{"compound": "spinel CuRh2Se4", "system": "biaxially strained by -1.5% in the (100) plane", "method": "PBEsol", "DOS near E_F (about ±0.4 eV) [states/eV per atom]": 0.436, "E_strain [meV per atom]": 2.733, "avg. in-plane stress (+ = tension) [GPa]": -1.619}
{"compound": "Ni2Cu4Al9 intermetallic", "space_group": "P-3m1", "system": "pressurized to 5 GPa", "method": "WC", "DOS near E_F (about ±0.4 eV) [states/eV per atom]": 0.228}
{"compound": "Mn2Fe4CoNi5 intermetallic", "space_group": "Pmm2", "system": "uniaxial strain ε = +1% along [010]", "method": "PBEsol", "DOS near E_F (about ±0.4 eV) [states/eV per atom]": 1.159, "electron spin polarization in an energy window around E_F [%]": 11.13, "largest on-site spin moment [Bohr magnetons]": 2.530, "E_strain [meV per atom]": 0.808, "uniaxial stress (+ tensile, − compressive) [GPa]": 2.311}
{"compound": "Ni2AuIn intermetallic", "space_group": "Pm-3m", "method": "PBEsol", "DOS near E_F (about ±0.4 eV) [states/eV per atom]": 0.617, "ΔE vs. Fm-3m order [meV per atom]": 41.47}
{"compound": "ZrPt4Se8Te2", "space_group": "P3m1", "system": "at the lattice parameters of VPt4Se8Te2", "method": "HSE06+D3(BJ)", "DOS near E_F (about ±0.4 eV) [states/eV per atom]": 0.207}
{"compound": "hafnium chromium nitride (HfCr2N)", "space_group": "Cm", "method": "MS-B86bl", "remark": "doubtful", "DOS near E_F (about ±0.4 eV) [states/eV per atom]": 0.661, "electron spin polarization in an energy window around E_F [%]": 1.37, "largest on-site spin moment [Bohr magnetons]": 2.693}
{"compound": "TiRu5CoAl5", "space_group": "I-4m2", "method": "OFR2", "DOS near E_F (about ±0.4 eV) [states/eV per atom]": 0.678}
{"compound": "rhenium tungsten zirconium sulfide (ReWZr2S8)", "space_group": "P3m1", "method": "r²SCAN-L", "DOS near E_F (about ±0.4 eV) [states/eV per atom]": 0.365}
{"compound": "ruthenium cobalt nickel silicide (RuCo2Ni2Si10)", "space_group": "R3m", "system": "pressurized to 6 GPa", "method": "r2SCAN", "DOS near E_F (about ±0.4 eV) [states/eV per atom]": 0.242}
{"compound": "tantalum tungsten selenide (TaW3Se8)", "space_group": "P-6m2", "system": "uniaxial strain ε = -1% along [11-20]", "method": "MVS", "DOS near E_F (about ±0.4 eV) [states/eV per atom]": 0.182}
{"compound": "hafnium zirconium selenide (Hf5ZrSe8)", "space_group": "P1", "method": "MVS", "DOS near E_F (about ±0.4 eV) [states/eV per atom]": 0.436}
{"compound": "TiSn3S7Te", "space_group": "P3m1", "system": "uniaxial strain ε = +2.4% along [11-20]", "method": "r²SCAN+rVV10", "remark": "doubtful: the average over energy may be far from the value at the Fermi level itself, and can even change the other way", "DOS near E_F (about ±0.4 eV) [states/eV per atom]": 0.273}
{"compound": "GeIrF6", "space_group": "R-3", "method": "r2SCAN", "DOS near E_F (about ±0.4 eV) [states/eV per atom]": 0.296}
{"compound": "Pu2InGe", "space_group": "P4/mmm", "method": "BEEF-vdW", "remark": "not the ground state", "DOS near E_F (about ±0.4 eV) [states/eV per atom]": 2.493, "largest on-site spin moment [Bohr magnetons]": 5.543}
{"compound": "Ba4Cu8SnBiAs6", "space_group": "I-42m", "system": "at the lattice parameters of Ba4Ag8SnBiAs6", "method": "r2SCAN", "DOS near E_F (about ±0.4 eV) [states/eV per atom]": 0.362}
{"compound": "iron bismuth oxide (FeBiO4)", "space_group": "I41/a", "system": "pressurized to 3 GPa", "method": "LDA", "DOS near E_F (about ±0.4 eV) [states/eV per atom]": 0.317, "electron spin polarization in an energy window around E_F [%]": 73.75, "largest on-site spin moment [Bohr magnetons]": 2.596}
{"compound": "Rh2ZnNiBi8", "space_group": "I4/mmm", "method": "PBEsol", "DOS near E_F (about ±0.4 eV) [states/eV per atom]": 0.384, "G_Hill [GPa]": 23.19, "Hill Young's modulus E_H [GPa]": 63.57, "C11 [GPa]": 142.6, "C12 [GPa]": 55.82, "C13 [GPa]": 50.35}
{"compound": "TiCr2NbO8", "space_group": "C222", "method": "r2SCAN", "DOS near E_F (about ±0.4 eV) [states/eV per atom]": 0.183, "electron spin polarization in an energy window around E_F [%]": 100, "largest on-site spin moment [Bohr magnetons]": 2.486}
{"compound": "Ba3LaTa4Ir4 intermetallic", "space_group": "I4mm", "method": "vdW-DF-cx", "DOS near E_F (about ±0.4 eV) [states/eV per atom]": 0.927}
{"compound": "Ca4Ni4Si3Ge", "space_group": "R3", "system": "+4.5% biaxial strain in the (0001) plane", "method": "OFR2", "DOS near E_F (about ±0.4 eV) [states/eV per atom]": 0.412}
{"compound": "Fe7GaAl4 intermetallic", "space_group": "P-3m1", "method": "PBEsol", "DOS near E_F (about ±0.4 eV) [states/eV per atom]": 0.822, "electron spin polarization in an energy window around E_F [%]": -30.38, "largest on-site spin moment [Bohr magnetons]": 2.184}
{"compound": "TaWS2Te2", "space_group": "P3m1", "system": "biaxially strained by -3.6% in the (0001) plane", "method": "HSE06+D3(BJ)", "remark": "doubtful: the average over energy may be far from the value at the Fermi level itself, and can even change the other way", "DOS near E_F (about ±0.4 eV) [states/eV per atom]": 0.398}
{"compound": "Ti2Nb2WRu3 intermetallic", "space_group": "I4mm", "method": "PBEsol", "DOS near E_F (about ±0.4 eV) [states/eV per atom]": 0.614, "G_Hill [GPa]": 89.99, "Hill Young's modulus E_H [GPa]": 240.0, "largest normal-mode wavenumber at the simulation cell's Brillouin-zone center [cm⁻¹]": 314.2, "E_rel (reference: P4mm ordering, 17% unlike pairs) [meV per atom]": -17.18, "isotropic Poisson ratio (VRH)": 0.334}
{"compound": "MoPb3S6Se2", "space_group": "C2/m", "method": "r2SCAN", "DOS near E_F (about ±0.4 eV) [states/eV per atom]": 0.627}